Computed values

A surface Ga atom (bonded to 3 O, and to N of the adsorbate; 1.1 Å below the adsorbate-free surface's top heavy atom) beside intact adsorbed SiH(NMe2)3 on clean amorphous InGaZnO4 surface (coverage 0.86 per nm²) was studied in r2SCAN ΔSCF on r2SCAN+rVV10 geometries (remark: its lab check passed, but had no case like this; one small patch, and a learned potential made the glass; at best metastable, as a reacted form is lower; a bond of the surface opens), where its Ga 2p3/2 binding energy shift relative to the substrate peak equals 0.57 eV, its Ga 2p3/2 initial-state shift vs. the substrate line equals 0.39 eV and its core-hole screening contribution to the Ga 2p3/2 BE shift relative to the substrate signal equals 0.18 eV.